HSE06@PBE predicts that SnSi5 [Cmc21] has a theoretical band gap of 0.8 eV. GGA-PBEsol predicts that MnMoN₂ [P6̄m2, hexagonal] (at 12 GPa) has a V/N of 9 Å³/atom.